Calculated properties

- MgLiNiIn (space group I-4m2): SevenNet-l3i5 (machine-learned potential) E_mix (ref. MgNi₂In and MgLi₂In, both Fm-3m) -56.00 meV/atom